{"compound": "V₂AlB₆", "space_group": "P6/mmm", "method": "DFT (r2SCAN)", "ħω_p [eV]": 3.45, "root mean square (RMS) electron velocity on the Fermi surface [×10⁵ m/s]": 3.95, "resistivity–mean free path product (ρλ) [×10⁻¹⁶ Ω m²]": 17.5, "lowest free-carrier plasma energy [eV]": 3.21, "ωp,max [eV]": 3.57, "resistivity–mean free path product along the best axis [×10⁻¹⁶ Ω m²]": 17.3}
{"compound": "NaTlFe₂Br₈", "space_group": "C2/m", "method": "r2SCAN+U+rVV10", "conduction-band effective mass along a [m0]": 41, "electron effective mass me* along the b direction [m0]": 43}
{"compound": "LuSeBr", "space_group": "Pmmn", "method": "r2SCAN+rVV10", "conduction-band effective mass along a [m0]": 0.46, "conduction-band effective mass along c [m0]": 1.0, "electron effective mass me* along the b direction [m0]": 1.1}
{"compound": "Ba3Si2", "space_group": "P43212", "method": "hybrid DFT (HSE06)", "theoretical VBM–CBM gap [eV]": 0.72}
{"compound": "LaAgAl", "space_group": "P-62m", "method": "DFT (r2SCAN)", "density of states at the Fermi level [per eV per atom]": 0.65}
{"compound": "Y₂Mg₅", "space_group": "Ibam", "method": "DFT (r2SCAN)", "interband ε2 at 0.5 eV": 114, "interband ε2 at 0.75 eV": 48, "interband ε2 at 1 eV": 33, "interband ε2 at 1.25 eV": 25, "interband ε2 at 1.5 eV": 18, "interband ε2 at 2 eV": 11}
{"compound": "SrPt₂Al₉", "space_group": "I4₁/amd", "method": "DFT (r2SCAN)", "nearest-neighbour Pt–Al distance [Å]": 2.61, "nearest-neighbour Sr–Al distance [Å]": 3.37}
{"compound": "Hf₃Ga₂Al₄", "space_group": "C2/m", "method": "DFT (r2SCAN)", "theoretical E_gap with SO coupling [eV]": 0.00}
{"compound": "BaVTeO6", "space_group": "P-31c", "method": "DFT (r2SCAN)", "paramagnetic Curie temperature θp [K]": -56}
{"compound": "NaTlAg₂Te₂", "space_group": "P-3m1", "method": "r2SCAN shifted to the HSE06 gap + spin-orbit coupling", "long-wavelength limit of the optical refractive index n∞": 3.25, "optical dielectric constant": 10.6, "refractive index n (λ = 589 nm)": 3.63, "zero-frequency electronic birefringence Δn(0)": 0.497, "Δn(589 nm)": 0.254, "lowest photon energy with direct absorption coefficient α_dir ≥ 1 μm⁻¹ [eV]": 0.85}
{"compound": "Y₂Au₂Zn₁₅", "space_group": "R-3m", "method": "DFT (r2SCAN)", "modulus of rigidity [GPa]": 47.7, "modulus of elasticity in tension [GPa]": 124, "Poisson ratio": 0.29, "theoretical density [g/cc]": 8.57, "bulk modulus −V(∂P/∂V) [GPa]": 100, "universal elastic anisotropy index": 0.18}
{"compound": "LaSc₂Cu₂Ga₂", "space_group": "R-3m", "method": "DFT (r2SCAN)", "real part of the dielectric constant at a wavelength of 633 nm": 1.9, "imaginary part of the dielectric function at 633 nm": 19}
{"compound": "Ce(OH)₂Cl", "space_group": "P2₁/m", "method": "r2SCAN+U", "formation enthalpy [eV per atom]": -2.35}
{"compound": "CsLaSnSe₃", "space_group": "P2₁/m", "method": "r2SCAN+rVV10", "formation enthalpy [eV per atom]": -1.53}
{"compound": "TlCr2SnO8", "space_group": "C2/m", "method": "r2SCAN+U", "nearest-neighbour Cr–O distance [Å]": 1.60, "nearest-neighbour Sn–O distance [Å]": 2.04, "nearest-neighbour Tl–O distance [Å]": 2.86}
{"compound": "BeB₁₂C₂", "space_group": "R-3m", "method": "DFT (r2SCAN)", "mean atomic volume [Å^3/atom]": 7.4}